First-principles data

formula  case  functional  remark  soft-mode frequency ω$_s$ in the a direction [1/cm]  soft-mode frequency (E ∥ b) [1/cm]  c-axis soft-mode frequency [1/cm]  soft-mode share of the a-axis lattice permittivity  soft-mode share of the b-axis lattice permittivity  relative contribution of the soft mode to the lattice dielectric constant along c
perovskite CaZrO3  (001) film at +2% biaxial strain, space group P21/m, pseudocubic axes a ≤ b  PBEsol  the same calculation in r2SCAN+rVV10 missed its lab check; r2SCAN+rVV10 missed a lab check of how strain shifts anatase's soft mode  103  58  162  0.39  0.82  0.11